{"compound": "Sb2Te3", "system": "S_Te (3-fold site) in a sheet, 1 in 36", "method": "HISS", "remark": "doubtful", "electron affinity [eV]": 4.30}
{"compound": "Al2PAs", "space_group": "R-3m", "system": "As_Al^{0} (next to 6 As), 32-atom cell", "method": "HSE12s", "density of states within about 0.4 eV of the Fermi level [states/eV per atom]": 0.230}
{"compound": "Ta4Nb2V", "space_group": "P21/m", "method": "DFT (r2SCAN)", "remark": "doubtful: it includes the strain energy of another functional's geometry", "energy of mixing from Ta4Nb3 and Ta4V3 in the R-3m structure [meV/atom]": 15.69}
{"compound": "PdZnIn4", "space_group": "P4/mmm", "system": "(101) surface, 3.7 Å film", "method": "hybrid DFT (HSE06)", "remark": "doubtful", "density of states within about 0.2 eV of the Fermi level [states/eV per atom]": 0.358}